Simulation summary

With DFT-r2SCAN, we obtain for TlInF₆ (space group R3̄) a modulus of rigidity (Hill average) of 17.56 GPa, a VRH-averaged elastic modulus E of 43.21 GPa, a c11 of 40.47 GPa, a c12 of 6.54 GPa and a c13 of 28.26 GPa.
Calculations on VTaCS₂ (space group P3m1) with rVV10 yield a density of electronic states g(E) within roughly 0.2 eV on either side of the Fermi level of 0.309 states/eV per atom.
With TPSS, we obtain for Au₅Sn (space group R32) a density of electronic states g(E) within roughly 0.2 eV on either side of the Fermi level of 0.278 states/eV per atom.
With PBEsol+DMFT, we obtain for BaOsFeO₆ (space group P3̄1m) a maximum dynamically screened moment of a d shell in the paramagnetic state of 2.961 μB and a largest equal-time local magnetic moment of any d shell of 3.213 μB.